DFT results

fcc tungsten; DFT-PBE; density of electronic states g(E) within roughly 0.2 eV on either side of the Fermi level: 1.293 states/eV per atom; mean Fermi speed: 4.781 10⁵ m/s
HgCdSeTe [R3m], on the lattice of HgZnSeTe; DFT-PBE; density of electronic states g(E) within roughly 0.2 eV on either side of the Fermi level: 0.450 states/eV per atom; mean Fermi speed: 5.588 10⁵ m/s
trigonal SiSn [P-3m1, trigonal]; DFT-PBE; second-order elastic constant C33: 108.9 GPa; second-order elastic constant C44: 22.53 GPa
tetragonal Ag2IBr [P4/nmm, tetragonal]; DFT-PBE; lattice parameter along the a axis: 4.278 Å; c-axis length: 11.87 Å; density: 6.458 g/cm³; mean nearest-neighbour (NN) spacing: 2.877 Å
rhombohedral SnSi6C7 [R3m, rhombohedral], +1% equibiaxial strain in (0001); DFT (r2SCAN); lattice parameter along the a axis: 3.180 Å; c-axis length: 54.19 Å; density: 3.897 g/cm³; mean nearest-neighbour (NN) spacing: 1.896 Å; distance from carbon to the closest atom in its first coordination shell: 1.840 Å; distance from carbon to the furthest atom in its first coordination sphere: 2.053 Å
Ga3PSb2 [P3m1], at 4.5 GPa; DFT-PBE; calculated band gap: 0.00 eV
hexagonal Ga3NSe3 [P-62m, hexagonal], at a pressure of 3 GPa; vdW-DF-cx; CBM effective mass: 0.42 m_0
monoclinic HfSn3S3Se5 [Pm, monoclinic]; PET-OMat-S+D3(BJ) (machine-learned potential) (remark: without LO-TO splitting); highest-frequency Γ mode without LO–TO splitting: 310 cm-1